rVV10 predicts that YSb [Pm-3m] (on the lattice of LaSb) has a DOS within ~0.2 eV of E_F of 0.915 states/eV per atom. RS-DDH gives BaNaP [F-43m] an absorption edge at α = 10 μm⁻¹ of 2.775 eV, a spectral reflectance at 589 nm of 21.13 %, an optical constant n at 589 nm of 2.701, an extinction coefficient k at 589 nm of 0.000, an optical constant n at 193 nm of 1.393 and an extinction coefficient k at 193 nm of 1.484.